Simulation summary

crystal & symmetry & system & method & DOS within ~0.2 eV of E_F [states/eV per atom] \\
\hline
LaPt3Sb & I4mm & (100) surface, 10.4 Å film & PBEsol & 0.531 \\